r2SCAN+rVV10 gives the (100) facet of Al4 As1 Sb3 in P-43m (outermost layer a half layer of Sb, subsurface 2 Al) a specific surface energy of 1.02 J/m2. r2SCAN predicts that the (100) facet of S4 Sc3 in C2/m (outermost layer a half layer of Sc, subsurface 2 S) has a specific surface energy of 0.93 J/m2. r2SCAN gives the (20-1) facet of B4 Dy4 F2 O11 in C2/c (outermost layer BOF, subsurface O) a specific surface energy of 1.18 J/m2. r2SCAN predicts that the (110) surface of Co8RhS8 in Fm-3m (ending in half a plane of Co4S4 over Co4RhS4) has a specific surface energy of 1.15 J/m2. r2SCAN gives the (111) facet of L21 Ni₂TiIn (outermost layer a half layer of In, subsurface Ni) a specific surface energy of 1.97 J/m2. r2SCAN predicts that the (101) surface of YZnAsO in P4/nmm (ending in As over ZnO) has a specific surface energy of 0.96 J/m2. r2SCAN+rVV10 gives the (100) facet of C₄H₄CdN₄O₆ in P2₁/c (outermost layer a half layer of O, subsurface N, O, O, O, H, H, a half layer of O and H) a specific surface energy of 0.19 J/m2. r2SCAN gives the (100) facet of Eu5 Pb3 in I4/mcm (outermost layer Eu, subsurface Pb) a specific surface energy of 0.88 J/m2. r2SCAN predicts that the (001) facet of Ag2 O7 S2 in P-1 (outermost layer O, subsurface Ag) has a specific surface energy of 0.27 J/m2. r2SCAN gives the (10-1) surface of Mg2V4O9 in C2/c (ending in 2 O over O) a specific surface energy of 1.28 J/m2. r2SCAN predicts that the (010) surface of Sm3Ir in Pnma (ending in Sm over SmIr) has a specific surface energy of 0.91 J/m2. r2SCAN predicts that the (001) surface of TiGeSi in Cmcm (ending in half a plane of TiGeSi over TiGeSi) has a specific surface energy of 1.52 J/m2. r2SCAN+rVV10 predicts that the (001) facet of Al2 As4 Ba3 in Pnma (outermost layer Ba, subsurface As) has a specific surface energy of 0.78 J/m2. r2SCAN+rVV10 gives the (011) surface of K3GaTe3 in P21/c (ending in Te over K and Ga) a specific surface energy of 0.33 J/m2. r2SCAN gives the (010) facet of O8 Rh1 Sr4 Ta1 in Cmmm (outermost layer 2 O, subsurface 2 Sr) a specific surface energy of 0.83 J/m2. r2SCAN predicts that the (010) facet of Au2 Mg3 Sc1 in Pmc2₁ (outermost layer Mg, subsurface Au) has a specific surface energy of 0.98 J/m2. r2SCAN gives the (110) facet of Al8 Mn4 Zr1 in I4/mmm (outermost layer a half layer of Mn, subsurface 2 Al) a specific surface energy of 1.81 J/m2. r2SCAN predicts that the (0001) facet of aphthitalite (K₃Na(SO₄)₂) (outermost layer a half layer of K, subsurface O) has a specific surface energy of 0.38 J/m2. r2SCAN+rVV10 predicts that the (101) facet of La4 N2 Se3 in C2/c (outermost layer N, subsurface LaSe) has a specific surface energy of 0.69 J/m2. r2SCAN+U+rVV10 gives the (100) facet of Cl4 Co1 K2 in P2₁/c (outermost layer K, subsurface Cl) a specific surface energy of 0.22 J/m2. r2SCAN predicts that the (011) facet of Al2 Ga9 Y3 in Immm (outermost layer a half layer of Ga, subsurface Ga and Y) has a specific surface energy of 0.76 J/m2. r2SCAN predicts that the (001) facet of C1 Ca4 N4 in Pnma (outermost layer Ca, subsurface N) has a specific surface energy of 0.77 J/m2. r2SCAN gives the (101) facet of B1 Ca1 N1 Pd1 in P4/nmm (outermost layer Ca, subsurface Pd) a specific surface energy of 1.39 J/m2. r2SCAN predicts that the (101) facet of P1 S1 Y1 in Pnma (outermost layer Y, subsurface Y and S) has a specific surface energy of 0.71 J/m2. r2SCAN gives the (0001) facet of Ga2 Ir1 Sc4 Zn1 in R-3m (outermost layer a half layer of Zn, subsurface Sc) a specific surface energy of 1.43 J/m2. r2SCAN+rVV10 predicts that the (100) facet of PbCl2-type BaBrCl (outermost layer Cl, subsurface Br) has a specific surface energy of 0.39 J/m2. r2SCAN gives the (0001) facet of C1 N2 O2 Y2 in P6₃/mmc (outermost layer O, subsurface Y) a specific surface energy of 1.01 J/m2. r2SCAN predicts that the (211) facet of Mg in Im-3m (outermost layer a half layer of Mg, subsurface Mg) has a specific surface energy of 0.73 J/m2. When Mg (P63/mmc) is measured, the mean surface energy is 0.79 J/m². r2SCAN gives the (0001) facet of Ag2 Sr3 in R-3 (outermost layer a half layer of Sr, subsurface 3 Sr) a specific surface energy of 0.49 J/m2. r2SCAN gives the (010) facet of As1 Be1 P1 Si1 in Cc (outermost layer BeP, subsurface SiAs) a specific surface energy of 1.10 J/m2. r2SCAN gives the (10-11) facet of Ag6 Co1 F12 in R-3 (outermost layer 2 F, subsurface Ag) a specific surface energy of 0.39 J/m2. r2SCAN predicts that the (010) facet of Ga2 Ni1 Y1 in Cmcm (outermost layer Y, subsurface 2 Ga) has a specific surface energy of 1.29 J/m2.